{"formula": "La6Al2GeS14", "sg": "P3", "case": "electrons", "xc": "HSE06 with spin–orbit coupling", "thermoelectric power at 900 K and a carrier density of 1e+18 cm⁻³ [μV K⁻¹]": -704, "thermoelectric power at 900 K and a carrier density of 1e+19 cm⁻³ [μV K⁻¹]": -506, "thermoelectric power at 900 K and a carrier density of 1e+20 cm⁻³ [μV K⁻¹]": -309, "thermoelectric power at 900 K and a carrier density of 1e+21 cm⁻³ [μV K⁻¹]": -114}
{"formula": "HgGa4As4Se", "sg": "R3m", "case": "electrons", "xc": "r²SCAN with spin–orbit coupling", "remark": "The undoped crystal's own electrons and holes change the coefficient by 10 μV/K or more up to 10¹⁸ per cm³ at 900 K, and the second set's often at heavier doping and lower temperature too. Those values hang on the gap, and on giving electrons and holes the same relaxation time. r2SCAN usually makes a gap too narrow. HSE06 gives these bands a gap of 0.90 eV", "thermoelectric power at 900 K and a carrier density of 1e+18 cm⁻³ [μV K⁻¹]": -243, "thermoelectric power at 900 K and a carrier density of 1e+19 cm⁻³ [μV K⁻¹]": -125}